the reaction ScCp3* → ScCp2* + (Cp)* on Al/Sc-terminated Al3Sc(111) precovered with 6.9 H per nm² (2.03 nm² of surface per periodic cell) was studied in harmonic transition-state theory on optB88-vdW//rev-vdW-DF2 (remark: the same calculation in rev-vdW-DF2 missed its lab check on clean surfaces' barriers; the surface itself rearranges; the search may have missed a lower arrangement of the layer; any barrier to entering the layer is left out; only an estimate, as no saddle converged; may be too fast, as any rise to the separated fragments isn't counted), where its log10 of the reaction probability per collision from the gas (300 °C, if the layer doesn't block it) equals 0.0. Within DLPNO-CCSD(T)/CBS//B3LYP-D4 plus ωB97M-V/SMD solvation, the aqueous cleavage of the Si-C bond of SiF3-C≡CH (a cluster model of a low-k film, as made or after a plasma) by water (microsolvated by 3 additional waters, in pure water, associative channel) (remark: this method missed its lab check) is found to have a Gibbs energy of the reactant complex relative to the separated reactants (25 °C) of 24.2 kJ/mol, a Gibbs energy of the first intermediate relative to the separated reactants (adduct, 25 °C) of 13.1 kJ/mol, a Gibbs energy of the second intermediate relative to the separated reactants (adduct, 25 °C) of 12.6 kJ/mol, a Gibbs energy of the third transition state relative to the separated reactants (Si-C breaks and 2 H transfers, 25 °C) of 93.6 kJ/mol and a Gibbs energy of the product complex relative to the separated reactants (25 °C) of -46.2 kJ/mol. the reaction RhCl(PF3)2* → Rh(PF3)2* + Cl* on Rh(111) precovered with 23.5 B per nm² (1.57 nm² cell) was studied in RPBE//rev-vdW-DF2 (remark: the layer has a lower arrangement that the search missed; the surface itself rearranges; the search may have missed a lower arrangement of the layer; no saddle, and the path may rise further), where its energy of the proposed path's top relative to the gas-phase reactant equals -2.37 eV. Within ωB97M-V/SMD//B3LYP-D4, acid hydrolysis of the Si–N bond in the silicon nitride cluster model SiF₃-NHSi(OH)₃ by H₃O⁺ in aqueous solution (associative alternative to the lowest reaction path identified, at 1 M etchant with 3 more explicit waters) (remark: this method missed its lab check; ωB97M-V's Si-N barriers are far below those from measured etch rates) is found to have a Gibbs energy barrier at 25 °C (largest rise from the reactants or any minimum reached first) of 59.5 kJ/mol.